DFT results

AsNb3P3Ta (No. 25) by r²SCAN => density of states within about 0.4 eV of the Fermi level 0.217 states/eV per atom
PtPdGeSi (P21/m), (010) surface, 7.2 Å film by GGA-PBEsol => calculated band gap 0.00 eV
α-PbF2 (Pnma), (001) surface, 7.6 Å film by r²SCAN => calculated smallest direct gap 5.120 eV; vs experiment: bulk PbF2 (cubic, Fm-3m): band gap = 5.0 eV
MoSe2TaTe2 (No. 187), point defect Mo_Ta^{×}, 24-atom cell by vdW-DF-C09 (remark: doubtful) => density of states within about 0.4 eV of the Fermi level 0.415 states/eV per atom